First-principles data

r2SCAN + transition-state theory predicts that H interstitial in amorphous In-Al-Zn-O (In:Al:Zn = 3:1:2) (sample #6, 154 atoms) (remark: a learned potential made the glass; the activation energy is too high, to judge by measurements on In-Ga-Zn oxides) has an activation energy of the defect diffusion coefficient, charge +1, 100–400 °C of 1.08 eV and a log10 of the pre-exponential factor of the diffusion coefficient in cm²/s, q = +1, from 100 to 400 °C of -1.4.